Simulation summary

## bare Ru(0001), reaction [C5H8N]* + Hf(NMe2)4 → NMe2* + [C5H8N]Hf(NMe2)3* (Hf(NMe2)4 = tetrakis(dimethylamido)hafnium) at a full inhibitor layer of pentanenitrile (bound by BuCN → C5H8N* + ½ H2; 2.5 per nm²), 1.57 nm² cell, gas at 10 Pa
transition-state theory on r2SCAN+rVV10 results
remark: not checked against measurements; a structure isn't fully relaxed; from a constrained structure, not a true saddle; with estimated vibrations
log10 of the prefactor of the reaction from the adsorbed state in s⁻¹ (250 °C): 8.6
log10 of the rate constant of the reaction from the adsorbed state in s⁻¹ (250 °C): -9.6

## bare W(110) slab, reaction [C4H9S]* + Hf(OiPr)4 → OiPr* + [C4H9S]Hf(OiPr)3 (Hf(OiPr)4 = tetraisopropoxohafnium) at a full inhibitor layer of butanethiol (bound by BuSH → C4H9S* + ½ H2; 6.1 per nm²), less one molecule per cell,, in-plane cell area 1.48 nm², pressure of the gas 10 Pa
transition-state theory on optB88-vdW//r2SCAN+rVV10 results
remark: not checked against measurements; from a constrained structure, not a true saddle; the final products' energy is unknown; the reference layer relaxed to a lower form; with estimated vibrations
log10 of the net rate per site in s⁻¹, ignoring competing reactions (150 °C): -72.0
log10 of the net rate per site in s⁻¹, ignoring competing reactions (250 °C): -59.3
log10 of the net rate per site in s⁻¹, ignoring competing reactions (350 °C): -50.7

## bare Cu(111) slab, reaction NiCp2 → C10H9Ni* + H* (by C-H scission; NiCp2 = bis(cyclopentadienyl)nickel) at a full inhibitor layer of aniline (bound by aniline → C6H6N* + ½ H2; 5.4 per nm²), less one molecule per cell,, in-plane cell area 1.48 nm²
r2SCAN+rVV10 results
reacting C-H distance at the transition state: 1.86 Å
reacting H-Cu distance at the transition state: 1.52 Å
reacting C-Cu distance at the transition state: 1.96 Å

## AlN(0001), with NH2 on three in four of the top Al atoms and NH3 on the rest, carrying the product of N-H* + Ru(EtCp)(dmpd) → N-Ru(EtCp)* + Hdmpd, reaction Ru(EtCp)* + H2 → RuH* + EtCpH, in-plane cell area 1.00 nm², pressure of the gas 10 Pa
transition-state theory on optB88-vdW//r2SCAN+rVV10 results
remark: not checked against measurements; a structure isn't fully relaxed; the polar slab has an unscreened field; the precursor's own reaction is doubtful
Arrhenius activation energy of desorption of the gaseous product (250 °C): 2.20 eV
log10 of the rate constant of desorption of the gaseous product in s⁻¹ (250 °C): -2.7

## bare NiAl(110), reaction MoCl5 → MoCl4* + Cl* at a full inhibitor layer of butanethiol (bound by BuSH → C4H9S* + ½ H2; 6.5 per nm²), less one molecule per cell,, 0.92 nm² cell, gas at 10 Pa
transition-state theory on r2SCAN+rVV10 results
remark: not checked against measurements; each molecule is taken to wait as the bound ion; from a constrained structure, not a true saddle; the adsorbed precursor is ionized, so this holds only at about one per cell; the inhibitors move aside, over an unknown barrier; the product can fall back, so it assumes a further step that takes 1 s; the reference layer relaxed to a lower form; the top may be a constrained point on the way into the layer; with estimated vibrations
log10 of the net rate per site in s⁻¹, ignoring competing reactions (250 °C): -6.0
log10 of the net rate per site in s⁻¹, ignoring competing reactions (400 °C): -5.8
log10 of the net rate per site in s⁻¹, ignoring competing reactions (550 °C): -7.3

## bare Ir(111) slab, reaction [C4H9S]* + HfCl4 → Cl* + [C4H9S]HfCl3 at a full inhibitor layer of butanethiol (bound by BuSH → C4H9S* + ½ H2; 5.7 per nm²), less one molecule per cell,, in-plane cell area 1.59 nm², pressure of the gas 10 Pa
transition-state theory on r2SCAN+rVV10 results
remark: not checked against measurements; from a constrained structure, not a true saddle; the separated products may be too high; the top may be a constrained point on the way into the layer; with estimated vibrations
log10 of the net rate per site in s⁻¹, ignoring competing reactions (150 °C): -6.9
log10 of the net rate per site in s⁻¹, ignoring competing reactions (250 °C): -5.5
log10 of the net rate per site in s⁻¹, ignoring competing reactions (350 °C): -4.6

## amorphous TiO2 surface with an OH density of 4.1 nm⁻², reaction O-H* + Ru(dmpd)2 → O-Ru(dmpd)* + Hdmpd (Ru(dmpd)2 = bis(2,4-dimethylpentadienyl)ruthenium), in-plane cell area 1.46 nm², pressure of the gas 10 Pa
transition-state theory on r2SCAN+rVV10 results
remark: this method missed its lab check on sticking probabilities; one patch of a glass that a learned potential made
log10 of the reaction probability per collision (250 °C): -1.3

## amorphous Al2O3 surface with an OH density of 7.2 nm⁻², diethylzinc adsorbed on a full inhibitor layer of aniline (bound by aniline + OH* → C6H6N* + H2O; 4.5 per nm²), less one molecule per cell,, in-plane cell area 1.11 nm²
transition-state theory on rev-vdW-DF2//r2SCAN+rVV10 results
remark: not checked against measurements; crowded by its periodic images; one patch of a glass that a learned potential made; the slab has a lower form; with estimated vibrations
log10 of the rate constant of molecular desorption in s⁻¹ (150 °C): 12.5

## amorphous HfO2 surface with an OH density of 6.7 nm⁻², reaction [C2H4S2]H* + Hf(NMe2)4 → [C2H4S2]Hf(NMe2)3* + HNMe2 (Hf(NMe2)4 = tetrakis(dimethylamido)hafnium) at a full inhibitor layer of 1,2-ethanedithiol (bound by ethanedithiol + OH* → C2H5S2* + H2O; 3.3 per nm²), less one molecule per cell,, in-plane cell area 1.19 nm², pressure of the gas 10 Pa
transition-state theory on ωB97M-V//r2SCAN+rVV10 results
remark: not checked against measurements; one patch of a glass that a learned potential made; with estimated vibrations
log10 of the net rate per site in s⁻¹, ignoring competing reactions (150 °C): -1.1
log10 of the net rate per site in s⁻¹, ignoring competing reactions (250 °C): -2.4
log10 of the net rate per site in s⁻¹, ignoring competing reactions (350 °C): -3.2

## OH-terminated a-MoO3 (4.1 OH/nm²) as a model for molybdenum native oxide, reaction C2H3O2* + H2O → AcOH + OH* at a full inhibitor layer of acetic acid (bound by AcOH + OH* → C2H3O2* + H2O; 4.1 per nm²), in-plane cell area 1.46 nm²
r2SCAN+rVV10 results
remark: this method missed its lab check on layers' densities and losses; one patch of a glass that a learned potential made
reaction energy (from the separated reactants to the separated products): -0.29 eV

## amorphous SiO2 with 4.1 OH per nm², reaction O-H* + Ru(acac)2(CO)2 → O-Ru(acac)(CO)2* + Hacac (Ru(acac)2(CO)2 = bis(acetylacetonato)dicarbonylruthenium) at a full inhibitor layer of (dimethylamino)trimethylsilane (bound by SiMe3(NMe2) + H* → SiC3H9* + C2H7N; 2.8 per nm²), less one molecule per cell,, 1.45 nm² cell, gas at 10 Pa
transition-state theory on HSE06-D3(BJ)//r2SCAN+rVV10 results
remark: not checked against measurements; crowded by its periodic images; from a constrained structure, not a true saddle; one patch of a glass that a learned potential made; the slab has a lower form; the top may be a constrained point on the way into the layer; with estimated vibrations
log10 of the net rate per site in s⁻¹, ignoring competing reactions (150 °C): -7.8
log10 of the net rate per site in s⁻¹, ignoring competing reactions (250 °C): -7.0
log10 of the net rate per site in s⁻¹, ignoring competing reactions (350 °C): -6.5

## bare Rh(111) slab, reaction [C4H9S]* + HfCl4 → Cl* + [C4H9S]HfCl3 at a full inhibitor layer of butanethiol (bound by BuSH → C4H9S* + ½ H2; 7.0 per nm²), less one molecule per cell,, in-plane cell area 0.99 nm², pressure of the gas 10 Pa
transition-state theory on optB88-vdW//r2SCAN+rVV10 results
remark: not checked against measurements; a higher saddle may lie on the way; from a constrained structure, not a true saddle; its electronic state is in doubt; r2SCAN+rVV10's magnetism here may be an artefact; the reference layer relaxed to a lower form; with estimated vibrations
Arrhenius activation energy of the reaction from the adsorbed state (250 °C): 3.06 eV
log10 of the rate constant of the reaction from the adsorbed state in s⁻¹ (250 °C): -17.4
log10 of the reaction probability per collision (250 °C): -30.0

## ZnO(0001) (wurtzite, hydroxylated, bridging OH 5.6/nm²), reaction O-[C3H9Si]* + MoO2Cl2 → O-MoOCl2(O[C3H9Si])* at a full inhibitor layer of (dimethylamino)trimethylsilane (bound by SiMe3(NMe2) + H* → SiC3H9* + C2H7N; 2.8 per nm²), in-plane cell area 1.44 nm², pressure of the gas 10 Pa
transition-state theory on optB88-vdW//r2SCAN+rVV10 results
remark: not checked against measurements; from a constrained structure, not a true saddle; other bonds change too; the polar slab has an unscreened field; the top may be a constrained point on the way into the layer; with estimated vibrations
Arrhenius activation energy of the reaction from the adsorbed state (400 °C): 1.16 eV
log10 of the rate constant of the reaction from the adsorbed state in s⁻¹ (400 °C): 2.5
log10 of the reverse rate constant in s⁻¹ (400 °C): -3.1
log10 of the reaction probability per collision (400 °C): -12.3

## hydroxylated rutile SnO2(110), with 4.7 terminal OH and 4.7 bridging OH per nm², reaction O-H* + MoCl5 → O-MoCl4* + HCl, in-plane cell area 1.29 nm²
r2SCAN+rVV10 results
remark: other bonds change too; sensitive to the slab's thickness; the saddle may be that of another motion
Bader charge of the reacting H atom at the transition state: 0.41 e
Bader charge of the reacting Mo atom at the transition state: 2.23 e
Bader charge of the reacting Cl atom at the transition state: -0.46 e

## bare TiN(100) surface, reaction [CH3O]* + Ru(PhEt)(Et-chd) → [CH3O]Ru(PhEt)* + Et-chd (Ru(PhEt)(Et-chd) = (1-ethyl-1,4-cyclohexadiene)(ethylbenzene)ruthenium) at a full inhibitor layer of trimethoxy(propyl)silane (bound by Si(nPr)(OMe)3 → SiC5H13O2* + CH3O*; 1.7 per nm²), less one molecule per cell,, in-plane cell area 1.78 nm², pressure of the gas 10 Pa
transition-state theory on rev-vdW-DF2//r2SCAN+rVV10 results
remark: not checked against measurements; a spectator ligand has slipped on or left its metal; from a constrained structure, not a true saddle; the separated products may be too high; with estimated vibrations
log10 of the net rate per site in s⁻¹, ignoring competing reactions (350 °C): -18.1

## w-CoO(0001) with a bridging OH density of 5.7 × 10¹⁴ cm⁻² (Co native oxide model), reaction O-[C6H11]* + HfCl4 → O-HfCl3* + [C6H11]Cl at a full inhibitor layer of 3-hexyne (bound by hexyne + H* → C6H11*; 2.8 per nm²), in-plane cell area 1.40 nm²
r2SCAN+rVV10 results
remark: not checked against measurements; from a constrained structure, not a true saddle
transition-state energy (relative to the separated reactants): 2.41 eV
activation barrier (from the adsorbed state): 2.77 eV

## bare Mo(110), MoO2Cl2 adsorbed on a full inhibitor layer of 1,3-diisopropylimidazol-2-ylidene (bound by IiPr → C9H15N2* + ½ H2; 2.0 per nm²), 1.54 nm² cell
r2SCAN+rVV10 results
remark: not checked against measurements; the adsorbed precursor is ionized, so this holds only at about one per cell; the reference layer relaxed to a lower form
molecular adsorption energy (negative if bound): -1.46 eV

## bare C54 TiSi2(001) surface, reaction [C2H3O2]* + Hf(NMe2)4 → NMe2* + [C2H3O2]Hf(NMe2)3* (Hf(NMe2)4 = tetrakis(dimethylamido)hafnium) at a full inhibitor layer of acetic acid (bound by AcOH → C2H3O2* + H*; 3.2 per nm²), less one molecule per cell,, in-plane cell area 1.57 nm²
rev-vdW-DF2//r2SCAN+rVV10 results
remark: not checked against measurements; an unconfirmed saddle; the slab has a lower form
activation barrier (from the adsorbed state): 1.86 eV

## bare Ta(110) slab, HfCl4 adsorbed on a full inhibitor layer of aniline (bound by aniline → C6H6N* + ½ H2; 2.4 per nm²), in-plane cell area 1.23 nm²
transition-state theory on optB88-vdW//r2SCAN+rVV10 results
remark: not checked against measurements; with estimated vibrations
Arrhenius activation energy of molecular desorption (250 °C): 0.85 eV
log10 of the rate constant of molecular desorption in s⁻¹ (150 °C): 7.8
log10 of the rate constant of molecular desorption in s⁻¹ (250 °C): 9.7
log10 of the rate constant of molecular desorption in s⁻¹ (350 °C): 11.1

## amorphous Ta2O5 with 4.7 OH per nm², carrying the product of O-H* + MoO2Br2 → O-MoO2Br* + HBr, reaction MoO2Br* + H2 → MoHO2* + HBr, 1.27 nm² cell
ωB97M-V//r2SCAN+rVV10 results
remark: not checked against measurements; one patch of a glass that a learned potential made; the adsorbed and transition states count from slightly different forms of the surface; the precursor's own reaction is doubtful; the slab has a lower form
activation barrier (from the adsorbed state): 1.72 eV

## (0001)-oriented β-Si3N4 surface exposing 6.0 Si-H sites/nm² and 6.0 NH sites/nm², reaction N-H* + Ru(dmbd)(CO)3 → N-Ru(CO)3(dmbd·H)* (Ru(dmbd)(CO)3 = tricarbonyl(2,3-dimethylbutadiene)ruthenium), in-plane cell area 1.50 nm², pressure of the gas 10 Pa
transition-state theory on HSE06-D3(BJ)//r2SCAN+rVV10 results
remark: r2SCAN+rVV10 missed its lab check on sticking probabilities; a lower path may exist; with estimated vibrations
log10 of the rate constant of the reaction from the adsorbed state in s⁻¹ (250 °C): -16.4

## bare TiC(100), reaction Hf(NMe2)4 → Hf(NMe2)3* + NMe2* (Hf(NMe2)4 = tetrakis(dimethylamido)hafnium), 1.21 nm² cell
RPBE//r2SCAN+rVV10 results
remark: r2SCAN+rVV10 missed its lab check on barriers; crowded by its periodic images
activation barrier (from the adsorbed state): 0.98 eV
transition-state energy (relative to the separated reactants): 1.74 eV

## Si(110) slab with one H adsorbed on each Si atom of the top layer, tetrakis(ethylmethylamido)hafnium adsorbed, in-plane cell area 1.25 nm²
r2SCAN+rVV10 results
remark: crowded by its periodic images
shortest distance from the molecule's H to the surface's H: 2.08 Å

## SiC (4H polytype, (0001) surface, one H bound to each top Si), reaction Si-H* + Hf(NEtMe)4 → Si-Hf(NEtMe)3* + HNEtMe (Hf(NEtMe)4 = tetrakis(ethylmethylamido)hafnium), in-plane cell area 1.56 nm², pressure of the gas 10 Pa
transition-state theory on optB88-vdW//r2SCAN+rVV10 results
remark: not checked against measurements; on the hexagonally stacked one of this polytype's two terraces
Arrhenius activation energy of desorption of the gaseous product (250 °C): 0.51 eV
log10 of the rate constant of desorption of the gaseous product in s⁻¹ (250 °C): 11.1

## Si0.5Ge0.5(100) whose mixed Si-Ge dimers bear OH on Si and H on Ge, on alternating sides of the row, reaction MoCl5 → MoCl4* + Cl* (opening one of the surface's Si-Ge bonds), in-plane cell area 1.22 nm²
optB88-vdW//r2SCAN+rVV10 results
remark: not checked against measurements; one random arrangement of the alloy
reaction energy (from the separated reactants to the adsorbed products, with the surface annealed): -1.98 eV

## bare Co(0001) slab, reaction CoCp(CO)2 → Co(C5H5)(CO)* + CO* (CoCp(CO)2 = dicarbonyl(cyclopentadienyl)cobalt) at a full inhibitor layer of (dimethylamino)trimethylsilane (bound by SiMe3(NMe2) → SiC5H14N* + ½ H2; 2.0 per nm²), in-plane cell area 1.47 nm², pressure of the gas 10 Pa
transition-state theory on optB88-vdW//r2SCAN+rVV10 results
remark: not checked against measurements; from a constrained structure, not a true saddle; the product can fall back, so it assumes a further step that takes 1 s; with estimated vibrations
log10 of the net rate per site in s⁻¹, ignoring competing reactions (150 °C): 2.6
log10 of the net rate per site in s⁻¹, ignoring competing reactions (250 °C): 2.2
log10 of the net rate per site in s⁻¹, ignoring competing reactions (350 °C): 0.7